Q: What does PBE give for an isolated sheet of GeCrTe3 (in-plane strain: +3.6%, biaxial)?
A: The electron affinity (EA) is 4.6 eV.

Task: estimate the HSE06 result for an isolated sheet of PbO.
Answer: electron affinity (EA) 1.7 eV